DFT results

[r²SCAN+rVV10] TlBiCl6 in C2/m, (100) surface: semilocal ionisation energy = 7.80 eV, semilocal electron affinity = 5.97 eV
[r²SCAN+rVV10] Bi2Br3Cl3 (0001) in P3, trigonal: semilocal ionisation energy = 7.16 eV, semilocal electron affinity = 3.63 eV
[r²SCAN+rVV10] Bi2HgTiO6 in R3, (11-20) surface: semilocal ionisation energy = 6.16 eV, semilocal electron affinity = 3.67 eV
[r²SCAN+rVV10] CaBiO2Cl (0001) in R-3m, rhombohedral: semilocal ionisation energy = 8.87 eV, semilocal electron affinity = 6.44 eV
[r²SCAN+rVV10] chalcopyrite CuGaS2 (110) in I-42d, tetragonal, atoms: as cut: semilocal ionisation energy = 5.05 eV, semilocal electron affinity = 3.64 eV
[r²SCAN+rVV10] GaAlSeS2 in P-3m1, (0001) surface: semilocal ionisation energy = 7.43 eV, semilocal electron affinity = 5.34 eV
[r²SCAN+rVV10] ZnGaAsI (0001) in P6_3/mmc, hexagonal: semilocal ionisation energy = 4.01 eV, semilocal electron affinity = 2.95 eV
[r²SCAN+rVV10] InGaS3 (0001) in P-3m1, trigonal: semilocal ionisation energy = 5.47 eV, semilocal electron affinity = 4.31 eV